First-principles data

Formula; Symmetry; Case; Method; Remark; Result
rock-salt BiLu; -; Si(Bi) defect, with 6.25% silicon; DFT (PBEsol); -; electronic density of states near the Fermi level (within about 0.4 eV) 0.182 states/eV per atom
tetragonal Al₂CuO₄; I4₁/amd; Au(Cu) defect, 1 in every 4 substituted; MS0; -; "electronic density of states near the Fermi level (within about 0.4 eV) 0.195 states/eV per atom; spin polarization around the Fermi energy -71.65 %; net spin magnetic moment per cell 4 μB; highest spin moment of any atom 0.758 μB"
tetragonal Al₂CMn₂Y; P4/mmm; neutral Mn(Al) defect, 24-atom simulation cell; DFT-LDA; -; "electronic density of states near the Fermi level (within about 0.4 eV) 0.677 states/eV per atom; spin polarization around the Fermi energy -9.09 %; net spin magnetic moment per cell 10.04 μB; highest spin moment of any atom 3.027 μB"
trigonal Al₂CNTa₄; P-3m1; -; hybrid DFT (HSE06); -; electronic density of states near the Fermi level (within about 0.4 eV) 0.238 states/eV per atom
tetragonal Al₃Ti; I4/mmm; Hf(Ti) defect (site 1 of 2), with 12.5% hafnium; DFT (r2SCAN); -; electronic density of states near the Fermi level (within about 0.4 eV) 0.349 states/eV per atom
tetragonal AuGa₇La₂; P-4m2; -; r²SCAN+D4; -; electronic density of states near the Fermi level (within about 0.4 eV) 0.269 states/eV per atom
rhombohedral Al₄PtSi; R-3m; neutral Siᵢ defect, 24-atom simulation cell; HISS; doubtful; electronic density of states near the Fermi level (within about 0.4 eV) 0.199 states/eV per atom
orthorhombic AlHf₃Ru₄; Pmmm; -; DFT-LDA; -; electronic density of states near the Fermi level (within about 0.4 eV) 0.350 states/eV per atom
Cu5Si; P-62m; neutral Cu vacancy (next to 9 Cu and 3 Si), 36-atom cell; hybrid DFT (HSE06); -; electronic density of states near the Fermi level (within about 0.4 eV) 0.258 states/eV per atom
monoclinic As₂PdY; C2/m; -; DFT (r2SCAN); -; electronic density of states near the Fermi level (within about 0.4 eV) 0.619 states/eV per atom
cubic perovskite BaMoO3; Pm-3m; Nb substituting for Ba, 1 in 8; OFR2; doubtful: the cell's symmetry or starting geometry may have kept it from a lower structure; electronic density of states near the Fermi level (within about 0.4 eV) 0.475 states/eV per atom
trigonal S₅Te₃V₂W₂; P3m1; -; mBEEF; -; "electronic density of states near the Fermi level (within about 0.4 eV) 0.238 states/eV per atom; spin polarization around the Fermi energy 14.65 %; highest spin moment of any atom 1.293 μB"